## Sn2Al3CoSc3 [P-62m], at the lattice parameters of Sc3CoAl3Ge2
DFT-PBEsol results
calculated band gap: 0.00 eV

## NiCaC2 [Amm2]
DFT-HSE06 results
remark: doubtful
calculated band gap: 0.54 eV